First-principles data

| Compound | Space group | System | Theory | Bader charge of the I atom in charge state +2 [e] |
|---|---|---|---|---|
| zinc-blende GaAs | F-43m | I on As's site | r²SCAN | -0.40 |